First-principles data

Q: What does r2SCAN+rVV10 give for tetragonal BiBa4P2 [I-42d, tetragonal]?
A: The number of electrons in occupied 3p states per P atom is 4.8 and the centre of gravity of the occupied P 3p states with respect to the Fermi energy is -0.79 eV.

Q: What does r²SCAN give for rhombohedral BaCs4F6 [R-3c, rhombohedral]?
A: The energy above the ground-state hull is 54 meV atom⁻¹, the cohesion energy is 4.08 eV/atom and the calculated density is 4.56 g cm⁻³.